Simulation summary

When BaSr2Ti3O9 [Cmmm, orthorhombic] ((001) plane strained biaxially by +2%) is calculated with GGA-PBEsol, the longest distance from Ba to its first shell of neighbours is 2.878 Å and the strain normal to the (001) plane is -1.177 %.
We ran SevenNet-l3i5 (machine-learned potential) on PbSiAs2 [R3m, rhombohedral] (remark: doubtful: it includes the strain energy of another functional's geometry) and found that its formation energy is 0.0 eV/atom.